DFT results

formula & space group & system & theory & remark & magnetization M [μB/atom] \\
\hline
TiZr2HfSe8 & Pmm2 & - & rSCAN & - & 0.1 \\
WCoO3F & P2_1/c & - & r²SCAN & - & 0.0 \\
CoFe7 & Im-3m & - & PBE & - & 2.3 \\
VSnSe4 & - & sheet, -2% uniaxial strain in its plane, at right angles to a shortest lattice vector & WC & doubtful & 0.1 \\
ordered W0.5Mo0.5Co3 & P-6m2 & [11-20] axis strained uniaxially by +2% & PBE & - & 0.2 \\
VWO5 & Amm2 & - & PW91 & - & 0.1 \\
BaFe2SnO6 & R3 & - & PBE & - & 0.0 \\
Ni2OSBr2 & Pmm2 & - & optB88-vdW & - & 0.1 \\